Computed values

Co3PdSi4 in R3
functional: GGA-PBE
density: 7.005 g/cm³
mean distance to the nearest neighbour: 2.349 Å
lattice constant a: 6.389 Å
lattice constant c: 7.957 Å
mean distance from the Pd site to its 13 nearest neighbours: 2.624 Å

KAuS in Cmcm
functional: GGA-PBEsol
hole mass (harmonic mean over directions): 0.826 m_e

CdZnO2 in P3m1, +1.5% biaxial strain in the (0001) plane
functional: DFT-LDA
remark: without LO-TO splitting
top optical phonon: 564 cm⁻¹

TmP (thulium phosphide) in Fm-3m
functional: MACE-MPA-0 (machine-learned potential)
remark: not the ground state; without LO-TO splitting
top optical phonon: 234 cm⁻¹

Ga2Li2Sr in I4/mmm
functional: PET-OMat-S (machine-learned potential)
volume: 22.4 Å³ per atom

wurtzite SiGe in P63mc, -1.2% uniaxial strain along [11-20]
functional: GGA-PBEsol
volume: 21.0 Å³ per atom

NiSe4V in Cmmm, 5 GPa
functional: DFT-LDA
density of states within about 0.2 eV of the Fermi level: 0.779 states/eV per atom

δ-B2H8Mg, (100) in-plane biaxial strain of -0.5%
functional: optB86b-vdW
mean electron mass: 0.62 electron masses